| formula | system | theory | remark | result |
|---|---|---|---|---|
| 4H-SiC (P63mc) with Cd on 6.25% of the Si sites (3.0×10²¹ cm⁻³) | periodic array of neutral dopants, site beside 4 C (hexagonal), at the undoped r2SCAN lattice, site symmetry 3m, no spin-orbit coupling | r2SCAN | not checked against measurements; another form is close in energy, and other methods may prefer it; the valence band edge is ill-defined | calculated mean energy of the second-lowest minority-spin in-gap impurity band relative to the VBM 0.81 eV; calculated lower band edge of the second-lowest minority-channel impurity band in the gap above EV 0.26 eV; calculated upper edge of the second-lowest minority-spin in-gap impurity band relative to the VBM 1.14 eV; electron occupancy of the next-to-lowest minority-spin impurity band in the gap 5 %; share of the second-lowest minority-spin impurity band in the gap residing on Cd 21 %; weight of the second-lowest minority-spin in-gap impurity band on the atoms neighboring Cd 57 % |
| C-substituted InAlP2 (P-4m2, 12.5% of the Al sublattice, dopant concentration 1.4×10²¹ cm⁻³) | ordered alloy host, neutral dopants in a periodic supercell, lattice fixed at undoped r2SCAN values, Cs site, without spin-orbit coupling | LAK on r2SCAN geometries | not checked against measurements; another form is close in energy, and other methods may prefer it; the valence band edge is ill-defined | calculated mean energy of the second-lowest minority-spin in-gap impurity band relative to the VBM 1.69 eV; calculated lower band edge of the second-lowest minority-channel impurity band in the gap above EV 1.54 eV; calculated upper edge of the second-lowest minority-spin in-gap impurity band relative to the VBM 1.75 eV; electron occupancy of the next-to-lowest minority-spin impurity band in the gap 0.0 %; share of the second-lowest minority-spin impurity band in the gap residing on C 34 %; weight of the second-lowest minority-spin in-gap impurity band on the atoms neighboring C 20 % |
| P63mc 4H-SiC with 6.25% Mn occupancy of the C sublattice (3.0×10²¹ cm⁻³) | supercell with periodic neutral dopants, hexagonal site, 4 nearest-neighbour Si, lattice vectors of the undoped host (r2SCAN), site symmetry m, scalar-relativistic (no SOC) | LAK on r2SCAN geometries | not checked against measurements; another form is close in energy, and other methods may prefer it | calculated mean energy of the second-lowest minority-spin in-gap impurity band relative to the VBM 0.89 eV; calculated lower band edge of the second-lowest minority-channel impurity band in the gap above EV 0.57 eV; calculated upper edge of the second-lowest minority-spin in-gap impurity band relative to the VBM 1.34 eV; electron occupancy of the next-to-lowest minority-spin impurity band in the gap 100 %; share of the second-lowest minority-spin impurity band in the gap residing on Mn 58 %; weight of the second-lowest minority-spin in-gap impurity band on the atoms neighboring Mn 18 % |